DFT results

formula  space group  functional  remark  result
Cd0.125Zn0.875O/ZnO heterojunction, coherently strained to (0001)-oriented GaN  -  HSE06 + spin-orbit coupling  -  Ec(ZnO) - Ec(Cd0.125Zn0.875O) 0.313 eV; calculated band gap of Cd0.125Zn0.875O 2.10 eV; calculated band gap of ZnO 2.46 eV
LaAlO3 (01-12) (R-3c) with an Al (110) (Fm-3m) overlayer, fit 3  -  r²SCAN+rVV10  -  shortest nearest-neighbor distance across the interface 1.75 angstrom
TaON (111) (P2_1/c) with a TmOI (001) (P4/nmm) overlayer  -  r²SCAN+rVV10  -  work of separation (WoS) 0.308 J m-2; shortest nearest-neighbor distance across the interface 3.24 angstrom; interface dipole Δ -0.442 eV
film of La3Co on a-HfO2  -  r²SCAN with HSE06 band edges  a learned potential made the glass; doubtful  φBp 4.65 eV
hexagonal V3GaC2 (vanadium gallium carbide)  P6_3/mmc  r2SCAN  -  epitaxial strain on AlN(0001) at the optimal symmetry-conserving lattice match 6.4 %; smallest commensurate supercell area on AlN(0001) with strain ≤ 2% 159 Å²; in-plane strain for the best simple symmetry-conserving match to (0001)-oriented AlN 6.4 %; lattice mismatch strain with the AlN(0001) substrate at the best simple match 6.4 %
Al2O3 (100) (C2/m) with a Ba4Ta2O9 (10-10) (P6_3/m) overlayer  -  r²SCAN+rVV10  -  work of separation (WoS) 0.499 J m-2; shortest nearest-neighbor distance across the interface 1.93 angstrom; interface dipole Δ -2.33 eV
SrZrO3 (100) (Pm-3m) with a V (100) (Im-3m) overlayer  -  r²SCAN+rVV10  -  shortest nearest-neighbor distance across the interface 2.03 angstrom; interface dipole Δ 1.68 eV
Fm-3m PbF2(110) on Pnma Sr3GeO(100)  -  r²SCAN+rVV10  -  work of separation (WoS) 1.96 J m-2; shortest nearest-neighbor distance across the interface 2.32 angstrom; interface dipole Δ 0.613 eV